| formula | space group | case | theory | computed min. direct gap [eV] | E_strained − E_unstrained [meV/atom] | avg. in-plane stress (+ = tension) [GPa] |
|---|---|---|---|---|---|---|
| ordered In0.2Ga0.8Sb | R3m | biaxial ε∥ = +1.2%, (0001) plane | PBE0 | 0.814 | 3.250 | 1.423 |